Calculations on Lu3U2O10 [C2/m] with r2SCAN+U shifted to the HSE06 gap yield a direct contribution to the absorption coefficient at 589 nm of 35 per μm.
Calculations on Ag2V2O7 [C2/c] with r2SCAN shifted to the HSE06 gap yield a direct contribution to the absorption coefficient at 589 nm of 42 per μm.
With r2SCAN+rVV10 shifted to the HSE06 gap, we obtain for C20H18Br4Cl2I2N2O2 [P-1] a direct contribution to the absorption coefficient at 589 nm of 6.2 per μm.
Calculations on ordered ZrBr1.5Cl1.5 [Pm] with r2SCAN+rVV10 shifted to the HSE06 gap yield a direct contribution to the absorption coefficient at 589 nm of 23 per μm.
Calculations on LiAu2F8 [C2/m] with r2SCAN+rVV10 shifted to the HSE06 gap yield a direct contribution to the absorption coefficient at 589 nm of 22 per μm.
Calculations on Lu2V2O7 [P1] with r2SCAN+U shifted to the HSE06 gap yield a direct contribution to the absorption coefficient at 589 nm of 27 per μm.
With r2SCAN shifted to the HSE06 gap, we obtain for Cu2NiO2 [C2/c] a direct contribution to the absorption coefficient at 589 nm of 6.1 per μm.
With r2SCAN+rVV10 shifted to the HSE06 gap, we obtain for C10H8N4I4 [P-1] a direct contribution to the absorption coefficient at 589 nm of 4.2 per μm.
With r2SCAN shifted to the HSE06 gap, we obtain for Ba2RhH5 [I4mm] a direct contribution to the absorption coefficient at 589 nm of 19 per μm and a limiting efficiency of a 0.5-micrometre-thick solar cell based on the direct absorption spectrum of 25.6 %.
With r2SCAN+rVV10 shifted to the HSE06 gap, we obtain for AgI4 [P1] a direct contribution to the absorption coefficient at 589 nm of 3.6 per μm.
Calculations on Mn15O28 [P-1] with r2SCAN+U shifted to the HSE06 gap yield a direct contribution to the absorption coefficient at 589 nm of 16 per μm.
With r2SCAN shifted to the HSE06 gap, we obtain for YIr2O6 [P-31m] a direct contribution to the absorption coefficient at 589 nm of 15 per μm.
Calculations on Np2O5Cl4 [P-1] with r2SCAN shifted to the HSE06 gap + spin-orbit coupling yield a direct contribution to the absorption coefficient at 589 nm of 5.8 per μm.
With r2SCAN+rVV10 shifted to the HSE06 gap, we obtain for molybdenum sulfide selenide [P-3m1] a direct contribution to the absorption coefficient at 589 nm of 9.9 per μm.
With r2SCAN+rVV10 shifted to the HSE06 gap, we obtain for K2IrBr4F2 [C2/m] a direct contribution to the absorption coefficient at 589 nm of 3.4 per μm.
With r2SCAN+U+rVV10 shifted to the HSE06 gap, we obtain for LiTi2Cl6 [C2/m] a direct contribution to the absorption coefficient at 589 nm of 1.4 per μm and a limiting efficiency of a 0.5-micrometre-thick solar cell based on the direct absorption spectrum of 25.0 %.
With r2SCAN+rVV10 shifted to the HSE06 gap, we obtain for C16H8F2N2O2 [P21/c] a direct contribution to the absorption coefficient at 589 nm of 0.42 per μm.
With r2SCAN shifted to the HSE06 gap, we obtain for CsNiCuH6 [P312] a direct contribution to the absorption coefficient at 589 nm of 6.0 per μm.
Calculations on CaBiSe2F [P4/nmm] with r2SCAN+rVV10 shifted to the HSE06 gap yield a direct contribution to the absorption coefficient at 589 nm of 66 per μm.
With r2SCAN shifted to the HSE06 gap, we obtain for Sr3CdRhO6 [R-3c] a direct contribution to the absorption coefficient at 589 nm of 30 per μm.
With r2SCAN+U shifted to the HSE06 gap, we obtain for NaAgCrCl6 [C2] a direct contribution to the absorption coefficient at 589 nm of 6.5 per μm.
Calculations on ordered CrSeI0.5Br0.5 [Pmm2] with r2SCAN+rVV10 shifted to the HSE06 gap yield a direct contribution to the absorption coefficient at 589 nm of 11 per μm.
With r2SCAN+rVV10 shifted to the HSE06 gap, we obtain for BaAuS6 [P-1] a direct contribution to the absorption coefficient at 589 nm of 44 per μm.
Calculations on Ag2SeBr8 [P-1] with r2SCAN+rVV10 shifted to the HSE06 gap yield a direct contribution to the absorption coefficient at 589 nm of 12 per μm.
Calculations on C13H6CrO5 [P-1] with r2SCAN+rVV10 shifted to the HSE06 gap yield a direct contribution to the absorption coefficient at 589 nm of 6.5 per μm.
Calculations on KOsONCl5 [P21/m] with r2SCAN+rVV10 shifted to the HSE06 gap yield a direct contribution to the absorption coefficient at 589 nm of 21 per μm.
Calculations on Mo2OF8 [C2/m] with r2SCAN+U+rVV10 shifted to the HSE06 gap yield a direct contribution to the absorption coefficient at 589 nm of 41 per μm.
With r2SCAN shifted to the HSE06 gap, we obtain for KC3O4N3 [C2/m] a direct contribution to the absorption coefficient at 589 nm of 12 per μm.
Calculations on Y2SiI2 [R-3m] with r2SCAN+rVV10 shifted to the HSE06 gap yield a direct contribution to the absorption coefficient at 589 nm of 31 per μm.
With r2SCAN shifted to the HSE06 gap, we obtain for Ag2CrV2S6 [C2/m] a direct contribution to the absorption coefficient at 589 nm of 13 per μm.
Calculations on KZnNpSe3 [Cmcm] with r2SCAN+rVV10 shifted to the HSE06 gap yield a direct contribution to the absorption coefficient at 589 nm of 5.8 per μm.
Calculations on TlMnBr6 [C2/m] with r2SCAN+U+rVV10 shifted to the HSE06 gap yield a direct contribution to the absorption coefficient at 589 nm of 7.2 per μm.